Simulation summary

1. fluorinated monoclinic HfO2(-111), with 18.3 F per nm², reaction HfCl* + 3 F* → Hf vacancy + HfF3Cl(g) at a top Hf atom (originally bonded to 6 F; already out on the surface, 6.3 Å from its lattice site), in a rebuilt form of the surface, 1.31 nm² cell: rev-vdW-DF2//r2SCAN+rVV10 (remark: not checked against measurements; the surface has many rebuilt forms, and lower ones may exist; the surface is metastable, as it has a lower form) energy cost of releasing the etch product from the surface into the gas phase 1.98 eV